Calculated properties

Within HSE06@PBE, Ba2LaRuO6 (R-3) is found to have a net magnetic moment of 0.30 μB per atom. Within DFT (PBE), BaSr2Ru3O9 (Cmmm) (-3% biaxial strain in the (100) plane) (remark: doubtful) is found to have a net magnetic moment of 0.31 μB per atom. Fe3C2Ge (P63/mmc) (on the lattice of Ti3C2Ge) was studied in WC, where its net magnetic moment equals 0.46 μB per atom. Mn₃Rb₂GeF₁₂ (R-3m, rhombohedral) was studied in PBE+U, where its net magnetic moment equals 0.28 μB per atom. RhEuP (P2₁3, cubic) was studied in PBE+U, where its net magnetic moment equals 2.33 μB per atom. BiVO2Se2 (Cmmm) (on the lattice of BiTaO2Se2) was studied in optB88-vdW, where its net magnetic moment equals 0.10 μB per atom. CrVO4-type PVO₄ (Cmcm, orthorhombic) was studied in HSEsol (remark: not the ground state), where its net magnetic moment equals 0.33 μB per atom. Within DFT (PBEsol), L12 NiFe₃ (under biaxial strain of -3.6% in the (111) plane, other dimensions fixed) is found to have a net magnetic moment of 1.19 μB per atom. MnSb₂Se₄ (C2/m, monoclinic) (ferromagnetic) was studied in rVV10, where its net magnetic moment equals 0.71 μB per atom. Within DFT (PBE), Al₇Rh₃V₂Y₂ (Cmcm, orthorhombic) is found to have a net magnetic moment of 0.19 μB per atom. Within DFT-LDA, MnB₂ (P6/mmm, hexagonal) ((0001) biaxial strain, ε = +0.8%) is found to have a net magnetic moment of 0.00 μB per atom. In the lab, unstrained MnB2 (AlB2 type, P6/mmm) shows a saturation moment per atom of 0.0833 μB (bulk magnetic measurements). Within PBE+U, Rh₆RuEu₄Si₆ (Im-3m, cubic) is found to have a net magnetic moment of 1.61 μB per atom. GaNiCuF₆ (P321, trigonal) was studied in r2SCAN meta-GGA, where its net magnetic moment equals 0.22 μB per atom. Within DFT (PBEsol), a two-dimensional structure of MnSb₂F₁₂ (uniaxial strain of +1.5% in the sheet plane, transverse to the shortest primitive vector) is found to have a net magnetic moment of 0.33 μB per atom. Within DFT (PBEsol), CrMo₂TiB₄ (Amm2, orthorhombic) ((100) biaxial strain, ε = +2%) is found to have a net magnetic moment of 0.05 μB per atom. PtFe (Imm2, orthorhombic) was studied in DFT (PBEsol), where its net magnetic moment equals 1.58 μB per atom. Experiment gives PtFe (L1_0, P4/mmm) a saturation moment per atom of 1.7 μB (approximate value, magnetometry). MnCoAgSn (F-43m) (+1.6% uniaxial strain along [111], other dimensions held) was studied in WC, where its net magnetic moment equals 1.06 μB per atom. Within r2SCAN meta-GGA, Ba₂H₆CoO₆ (P2₁/c, monoclinic) is found to have a net magnetic moment of 0.20 μB per atom. RuNi (P4/mmm, tetragonal) (same cell size and shape as NiFe) was studied in revPBE, where its net magnetic moment equals 0.00 μB per atom. TaFeMn₂O₆ (R3, rhombohedral) was studied in r2SCAN meta-GGA, where its net magnetic moment equals 0.50 μB per atom. Within DFT (PBE), Co₆WNb (P-6m2, hexagonal) (ferromagnetic) is found to have a net magnetic moment of 0.24 μB per atom. CuAlCo₂ (P-6m2, hexagonal) was studied in DFT (PBE), where its net magnetic moment equals 0.54 μB per atom. Within DFT (PBE), TlCr₂B₂ (Pnnm, orthorhombic) is found to have a net magnetic moment of 0.00 μB per atom. Co₂Fe (C2/m, monoclinic) (under uniaxial strain of +1.5% in the [001] direction, other dimensions fixed) was studied in DFT (PBEsol), where its net magnetic moment equals 1.90 μB per atom. MnN (Fm-3m, cubic) was studied in r2SCAN meta-GGA (remark: not the ground state), where its net magnetic moment equals 1.67 μB per atom. Within DFT (PBE), ordered Hf₀.₅Ti₀.₅Mo₀.₅W₀.₅O₄ (Pmmm, orthorhombic) is found to have a net magnetic moment of 0.22 μB per atom. TiMnPr₂O₆ (Fm-3m, cubic) was studied in r2SCAN meta-GGA (remark: not the ground state), where its net magnetic moment equals 0.65 μB per atom. spinel Ti₂MnO₄ (uniaxial strain ∥ [110]: +1.5%) was studied in DFT (PBEsol), where its net magnetic moment equals 0.53 μB per atom. SnMnS₃ (R3, rhombohedral) was studied in DFT (PBE), where its net magnetic moment equals 0.60 μB per atom. Within DFT (PBE), Mn₆ScGe₆ (P6/mmm, hexagonal) (under uniaxial strain of +3% in the [1-100] direction, other dimensions fixed) is found to have a net magnetic moment of 0.90 μB per atom. A sheet of NiIBr (+2% biaxial strain in its plane) was studied in HSEsol, where its net magnetic moment equals 0.67 μB per atom. ZnNi₃Mn₂ (P4/mmm, tetragonal) was studied in vdW-DF2, where its net magnetic moment equals 1.44 μB per atom.